Simulation summary

WMo3Ge5Si3 (P4mm), neutral Si-on-Mo antisite (next to 9 Ge and 1 Si), 48-atom cell
functional: DFT-PBEsol
mean density of states in a window of roughly ±0.4 eV centred on E_F: 0.255 states/eV per atom